First-principles data

[r2SCAN+U+rVV10] Fe4(C2O4)(PO4)2·2H2O (P21/c): electron density-of-states effective mass = 12 mₑ, conduction-band effective DOS at 300 K = 1.1e+21 cm^-3, energy offset of the next same-spin conduction band = 0.00 eV, hole DOS mass mdh = 23 mₑ, Nv at 300 K = 2.7e+21 cm^-3, energy offset ΔE to the next same-spin valence band = 0.00 eV
[r²SCAN] CeCrS3 (Pnma): electron density-of-states effective mass = 0.41 mₑ, conduction-band effective DOS at 300 K = 6.6e+18 cm^-3, energy offset of the next same-spin conduction band = 0.26 eV, exchange splitting between the conduction band minima of the two spin channels = 0.08 eV, mh* = 6.5 mₑ, hole DOS mass mdh = 5.9 mₑ
[r2SCAN+rVV10] TlGaSe2 (thallium gallium diselenide) (I4/mcm): electron density-of-states effective mass = 0.38 mₑ, conduction-band effective DOS at 300 K = 5.8e+18 cm^-3, spacing of the two lowest CBs = 1.83 eV, mh* = 0.58 mₑ, hole DOS mass mdh = 1.1 mₑ, Nv at 300 K = 3e+19 cm^-3
[r²SCAN] K4AcNp3O12 (Im-3m): electron density-of-states effective mass = 5.0 mₑ, conduction-band effective DOS at 300 K = 2.8e+20 cm^-3, energy offset of the next same-spin conduction band = 0.00 eV, mh* = 11 mₑ, hole DOS mass mdh = 6.7 mₑ, Nv at 300 K = 4.3e+20 cm^-3